| Crystal | Symmetry | Case | Method | Remark | Result |
|---|---|---|---|---|---|
| diamond cubic Si | Fd-3m | Au on Si's site next to Sn on Si's site, charge +1, spin 1, about C3v symmetry, nucleus: Si with 4 Si at 2.34 to 2.36 Å, 3.91 Å from the atom with the most spin, mean of 6 alike | r2SCAN on HSE06 geometries | the ground state is unsure | net spin on the atom (in its Voronoi cell) 0.034 electrons |
| 4H-SiC | P63mc | Al on Si's site next to C on Si's site, 4H polytype, charge 0, spin 1/2, on the quasi-cubic site of Si and the quasi-cubic site of Si, about C1 symmetry, nucleus: Si with 4 C at 1.86 to 1.94 Å, 1.94 Å from the atom with the most spin | r2SCAN on HSE06 geometries | - | net spin on the atom (in its Voronoi cell) 0.001 electrons |
| sapphire (Al$_{2}$O$_{3}$) | - | point defect $\mathrm{Mo_{i}}$, charge +1, spin 1/2, about Ci symmetry, nucleus: Mo with 6 O at 2.12 to 2.14 Å and 2 Al at 2.26 Å, part of the defect and with the most spin | DD-PBE0 on HSE06 geometries | - | net spin on the atom (in its Voronoi cell) 0.769 electrons |
| zircon-type HfSiO$_{4}$ | - | point defect $\mathrm{La_{Hf}}$, charge +1, spin 1, about C1 symmetry, nucleus: Si with 4 O at 1.60 to 1.65 Å, 1.65 Å from the atom with the most spin, mean of 2 alike | r2SCAN on HSE06 geometries | the defect's images may have set the spin's place | net spin on the atom (in its Voronoi cell) -0.009 electrons |
| zinc-blende GaAs | F-43m | point defect $\mathrm{Au_{Ga}}$, charge 0, spin 1, about C3v symmetry, nucleus: As with 3 Ga at 2.42 to 2.43 Å and 1 Au at 2.47 Å, 2.47 Å from the atom with the most spin | PBEsol on HSE06 geometries | the ground state is unsure; sensitive to the k-mesh | net spin on the atom (in its Voronoi cell) 0.037 electrons |
| HfO$_{2}$ (hafnium oxide) | Pca2$_{1}$ | $\mathrm{N_{O}}$-$\mathrm{Sc_{Hf}}$ pair, charge +1, spin 1/2, on the O site with 3 Hf at a mean 2.10 Å, about C1 symmetry, nucleus: Hf with 7 O at 2.09 to 2.29 Å, 3.08 Å from the atom with the most spin | DD-PBE0 on HSE06 geometries | the electron may be partly the host's own | net spin on the atom (in its Voronoi cell) 0.009 electrons |
| C-type Y$_{2}$O$_{3}$ | - | $\mathrm{F_{O}}$-$\mathrm{Zr_{Y}}$ pair, charge -1, spin 1/2, on the Y site with 6 O at a mean 2.28 Å, about C1 symmetry, nucleus: Y with 6 O at 2.24 to 2.38 Å, 3.71 Å from the atom with the most spin | DD-PBE0 on HSE06 geometries | - | net spin on the atom (in its Voronoi cell) 0.133 electrons |
| wurtzite GaN | P63mc | Mn on Ga's site next to a vacancy of Ga, charge -2, spin 3/2, about Cs symmetry, nucleus: Mn with 4 N at 1.72 to 1.99 Å, part of the defect and with the most spin | DFT-HSE06 | may be spin-contaminated | net spin on the atom (in its Voronoi cell) 3.221 electrons; net s spin on the atom (in its PAW sphere) 0.021 electrons; net p spin on the atom (in its PAW sphere) 0.036 electrons; net d spin on the atom (in its PAW sphere) 3.097 electrons |